When ScAl4As5 in I-4 (on the lattice of GaAl4As5) is calculated with DFT (r2SCAN) (remark: without LO-TO splitting), the highest Γ-point phonon frequency is 365 1/cm.
When Pb3Ge5 in Amm2 (+2.25% biaxial strain in the (010) plane) is calculated with DFT (r2SCAN) (remark: without LO-TO splitting), the highest Γ-point phonon frequency is 235 1/cm.